Simulation summary

intermetallic FeNiZn2 in #99, Os-for-Fe substitution (Os_Fe), 1/8 substitution / DFT-PBEsol / mean density of states in a window of roughly ±0.4 eV centred on E_F: 0.568 states/eV per atom / degree of spin polarisation around E_F: -14.27 % / net spin magnetic moment per cell: 19.45 μB / maximum local spin moment: 2.450 μB
intermetallic Hf7Ta in #229 / HISS / mean density of states in a window of roughly ±0.4 eV centred on E_F: 1.421 states/eV per atom / max. Γ phonon freq. (computed cell): 129.9 1/cm
magnesium gallium nitride (Mg6Ga5N) in #167, Al-for-Ga substitution (Al_Ga) (10-fold site), 1/10 substitution / DFT-HSE06 / mean density of states in a window of roughly ±0.4 eV centred on E_F: 0.242 states/eV per atom
intermetallic Mg4Pd3In in #123, Ag-for-Mg substitution (Ag_Mg), 1/16 substitution / TM / mean density of states in a window of roughly ±0.4 eV centred on E_F: 0.337 states/eV per atom
MgSc4Ir2Cu in R-3m, neutral Ir vacancy, 32-atom cell / DFT-PBEsol / mean density of states in a window of roughly ±0.4 eV centred on E_F: 0.708 states/eV per atom
zirconium boride (Zr2B) in #160 / DFT-HSE06 / mean density of states in a window of roughly ±0.4 eV centred on E_F: 0.532 states/eV per atom
Sc8C3Se3O in #166 / BEEF-vdW / mean density of states in a window of roughly ±0.4 eV centred on E_F: 0.401 states/eV per atom
indium gallium aluminum selenide (In4Ga3AlSe8) in #111, neutral vacancy on the In sublattice (V_In), 32-atom simulation cell / DFT-HSE06 (remark: doubtful: a reported test of magnetic order or of stability may not show what is said of it) / mean density of states in a window of roughly ±0.4 eV centred on E_F: 0.196 states/eV per atom
intermetallic Pd5AuAl6 in #10, In-for-Pd substitution (In_Pd) (site 2 of 3), 1/20 substitution / r²SCAN+SOC / mean density of states in a window of roughly ±0.4 eV centred on E_F: 0.242 states/eV per atom
palladium copper arsenide (Pd5CuAs) in #123, Ge-for-As substitution (Ge_As), 1/4 substitution / DFT-r2SCAN / mean density of states in a window of roughly ±0.4 eV centred on E_F: 0.573 states/eV per atom
intermetallic Pt9AlSn2 in #123 / OFR2 / mean density of states in a window of roughly ±0.4 eV centred on E_F: 0.413 states/eV per atom
Pt2In3 in P-3m1, Ir substituting for Pt, 1 in 12 / DFT-HSE06 / mean density of states in a window of roughly ±0.4 eV centred on E_F: 0.205 states/eV per atom
YAuGa6 in P4/mmm, neutral Y-on-Ga antisite (next to 5 Ga), 32-atom cell / DFT-r2SCAN / mean density of states in a window of roughly ±0.4 eV centred on E_F: 0.295 states/eV per atom
hafnium titanium carbide (Hf7TiC8) in #123, neutral O interstitial (O_i), 32-atom simulation cell / DFT-r2SCAN (remark: doubtful: the average over energy may be far from the value at the Fermi level itself, and can even change the other way) / mean density of states in a window of roughly ±0.4 eV centred on E_F: 0.115 states/eV per atom
Cu3AsSe4 in I-42m / DFT-PBEsol / mean density of states in a window of roughly ±0.4 eV centred on E_F: 0.398 states/eV per atom
intermetallic Ba4Au3Al in #25, neutral vacancy on the Al sublattice (V_Al), 32-atom simulation cell / HSEsol / mean density of states in a window of roughly ±0.4 eV centred on E_F: 0.672 states/eV per atom
intermetallic Sc2NiAg in #123 / DFT-HSE06 / mean density of states in a window of roughly ±0.4 eV centred on E_F: 0.574 states/eV per atom
rhodium iridium telluride (RhIr2Te6) in #12 / TASK / mean density of states in a window of roughly ±0.4 eV centred on E_F: 0.237 states/eV per atom
intermetallic Mg5Pt3 in #2, neutral vacancy on the Mg sublattice (V_Mg) (site 3 of 3), 32-atom simulation cell / SOGGA / mean density of states in a window of roughly ±0.4 eV centred on E_F: 0.340 states/eV per atom
Y6GeP2Se3 in #2, neutral Se self-interstitial (Se_i), 36-atom simulation cell / DFT-PBEsol (remark: doubtful: it relaxed to a cell whose proportions differ from the given one's by over 8%) / mean density of states in a window of roughly ±0.4 eV centred on E_F: 0.299 states/eV per atom
La3Au8Al3 in P-1, neutral Au vacancy (site 4 of 4), 28-atom cell / WC / mean density of states in a window of roughly ±0.4 eV centred on E_F: 0.551 states/eV per atom
niobium selenide (NbSe2) in #194 / DFT (LDA) / mean density of states in a window of roughly ±0.4 eV centred on E_F: 0.622 states/eV per atom
strontium palladium antimonide (SrPdSb) in #194, Sn-for-Sb substitution (Sn_Sb), 1/8 substitution / DFT-r2SCAN / mean density of states in a window of roughly ±0.4 eV centred on E_F: 0.628 states/eV per atom
YCr2O6 in P-31m, Ti substituting for Cr, 1 in 6 / DFT-HSE06 / mean density of states in a window of roughly ±0.4 eV centred on E_F: 0.113 states/eV per atom / degree of spin polarisation around E_F: 100 % / net spin magnetic moment per cell: 7 μB / maximum local spin moment: 1.582 μB